DFT (r2SCAN) predicts that TiPtCu4 (F-43m) (+1.5% shear strain between [110] and [001]) has a lowest ω_opt(Γ) (< 0 if imaginary) of 77.33 cm-1. DFT-PBEsol gives MgCrO2 (P4/mmm) (remark: not the ground state) an atomic volume of 9.6 Å3/atom. PET-OMat-S (machine-learned potential) predicts that TaVPd2 (P4mm) has an atomic volume of 15.5 Å3/atom. PET-OMAD-S+D3(BJ) (machine-learned potential) predicts that HfSiC2 (P3m1) has a lowest ω_opt(Γ) (< 0 if imaginary) of 147.0 cm-1.